DFT results

Pt2PdFe9 in P4/mmm, -1% uniaxial strain along [001] by PBEsol+DMFT → maximum long-time d-shell magnetic moment in the paramagnetic phase 2.107 μB, largest unscreened (instantaneous) d-shell local moment 2.540 μB
MoCr₂AlC₂ in P6₃/mmc by PET-OMat-S (machine-learned potential) → VRH shear modulus G 98.77 GPa, polycrystalline Young's modulus (Hill) 249.9 GPa, elastic constant C11 326.9 GPa, elastic constant C12 94.17 GPa, elastic constant C13 120.1 GPa, elastic constant C33 275.5 GPa
V2TeSe6 in P-31m, on the lattice of Sn2TeSe6 by DFT (LDA) → net magnetic moment μ 0.2 μB per atom
LiAg₂PS₄ in I4̄2m by DFT-PBEsol → hole conductivity effective mass (directional harmonic mean) 0.948 m_e, VRH shear modulus G 14.39 GPa, polycrystalline Young's modulus (Hill) 39.48 GPa, elastic constant C11 62.84 GPa, elastic constant C12 39.61 GPa
FeSeO in P21/c, at 5 GPa by DFT-HSE06 → average volume per atom 12 Å3/atom
W₃MoO₁₂ in I4mm, biaxially strained by +2% in the (110) plane, cell otherwise fixed by DFT-PBEsol → energy difference ΔE with respect to the unstrained lattice 10.65 meV atom⁻¹, average in-plane stress (tensile positive) 6.178 GPa
AgZnGaS₃ in Cm, -2% equibiaxial strain in (001) by DFT-HSE06 → average electron effective mass 0.20 m_e
TeSe₃O₈ in Pm, [010] axis strained uniaxially by +1% by DD-r2SCANH → theoretical VBM–CBM gap 5.6 eV
AgLi₈ in I4/mmm by DFT (LDA) → average DOS within approximately ±0.2 eV of the Fermi level 0.467 states/eV per atom
Fe2AlB2 in Cmmm by PBEsol+DMFT → maximum long-time d-shell magnetic moment in the paramagnetic phase 0.679 μB, largest unscreened (instantaneous) d-shell local moment 1.767 μB, quasiparticle mass enhancement factor m*/mb 2.166
CaCu₂Sn₂ in C2/m by DFT-HSE06 → average DOS within approximately ±0.2 eV of the Fermi level 0.300 states/eV per atom
Tl₂IrBr₅ in P4/mmm by DFT-r2SCAN → volumetric mass density 6.274 g/cm3, mean NN distance 2.772 Å, a 7.252 Å, lattice constant c 5.036 Å, average nearest-neighbor distance at the 10-coordinate Tl site 3.601 Å